DFT results

At the DFT-r2SCAN level, orthorhombic Co<sub>5</sub>Al<sub>7</sub> [Amm2, No. 38] shows a total magnetic moment per atom of 0.25 μ_B/atom.

According to MN12-SX, rhombohedral Zr<sub>2</sub>Hf<sub>2</sub>C<sub>3</sub>N [R-3m, No. 166] has a calculated band gap of 0.00 eV.

According to RPA@r2SCAN, Tl2NbO3F [I4mm] has a formation enthalpy of -2.13 eV atom⁻¹.

According to HSE06@PBE, a 2D sheet of As<sub>4</sub>S<sub>3</sub>Te<sub>3</sub> (under an in-plane biaxial strain of -1.5%) (remark: doubtful) has an IP of 5.95 eV.